Formula  Space group  System  Theory  Remark  Result
orthorhombic calcium zirconate  No. 62  ε = +1.6% along [010], all other strain components zero  PET-OMAD-S (machine-learned potential)  -  elastic strain energy 2.712 meV atom⁻¹; applied uniaxial stress (σ > 0 for tension) 4.193 GPa
hexagonal-diamond germanium  -  shear strain of +3% between the [0001] and [1-100] directions  MACE-MPA-0 (machine-learned potential)  -  elastic strain energy 2.731 meV atom⁻¹; σ_shear 1.227 GPa
Ni12In2AlGa  No. 139  -2.4% (001) biaxial strain  PET-OMat-S (machine-learned potential)  -  elastic strain energy 8.273 meV atom⁻¹; mean in-plane normal stress in the tension-positive convention -4.836 GPa
rhombohedral lanthanum chromite  -  +3% (10-10) biaxial strain  CHGNet 0.3.0 (machine-learned potential)  -  elastic strain energy 7.494 meV atom⁻¹; mean in-plane normal stress in the tension-positive convention 4.551 GPa
TaPt6Sn  No. 123  -4.5% (001) biaxial strain  PET-OMat-S (machine-learned potential)  -  elastic strain energy 69.43 meV atom⁻¹; mean in-plane normal stress in the tension-positive convention -16.49 GPa
γ-MoNi3  -  -1.2% (010) biaxial strain  EAM (force field)  doubtful: it relaxed to a cell whose proportions differ from the given one's by over 8%  elastic strain energy 2.958 meV atom⁻¹; mean in-plane normal stress in the tension-positive convention -3.319 GPa
Zr3IrCoNiAl3  No. 174  +3.6% (0001) biaxial strain  SevenNet-0 (machine-learned potential)  -  elastic strain energy 5.200 meV atom⁻¹; mean in-plane normal stress in the tension-positive convention 1.662 GPa
Ba2CaTaO6  No. 12  +0.5% (001) biaxial strain  MACE-MPA-0 (machine-learned potential)  -  elastic strain energy 0.383 meV atom⁻¹; mean in-plane normal stress in the tension-positive convention 0.767 GPa
Y4Rh3Pt  No. 123  biaxially strained by +3% in the (110) plane, cell otherwise fixed  PET-MAD-S 1.6 (machine-learned potential)  -  elastic strain energy 24.16 meV atom⁻¹; mean in-plane normal stress in the tension-positive convention 6.019 GPa
Hg3ZnSTe3  No. 160  shear strain of +3.6% between the [11-20] and [0001] directions  DFT (PBEsol)  -  elastic strain energy 1.214 meV atom⁻¹; σ_shear 0.370 GPa
Sc2ZnSb4  P-4m2  +1.6% biaxial strain in the (001) plane, other dimensions held  DFT (PBEsol)  doubtful  elastic strain energy 6.101 meV atom⁻¹
Sm4SbSe3  No. 139  -2% (001) biaxial strain  PET-OMat-S (machine-learned potential)  -  elastic strain energy 13.14 meV atom⁻¹; mean in-plane normal stress in the tension-positive convention -4.086 GPa
Chevrel-phase Mo3Te4  -  -2% [0001] uniaxial strain  r²SCAN+D3(BJ)-ATM  -  elastic strain energy 0.993 meV atom⁻¹; applied uniaxial stress (σ > 0 for tension) -0.585 GPa
Cu2HgSnS4  No. 121  -1% (001) biaxial strain  PET-OMat-S (machine-learned potential)  -  elastic strain energy 0.908 meV atom⁻¹; mean in-plane normal stress in the tension-positive convention -0.689 GPa
NbCo4Al3  No. 139  +1% (001) biaxial strain  MACE-MPA-0 (machine-learned potential)  -  elastic strain energy 1.260 meV atom⁻¹; mean in-plane normal stress in the tension-positive convention 1.701 GPa
RhCo7  No. 225  +3% (001) biaxial strain  DFT (PBEsol)  -  elastic strain energy 15.17 meV atom⁻¹; mean in-plane normal stress in the tension-positive convention 6.702 GPa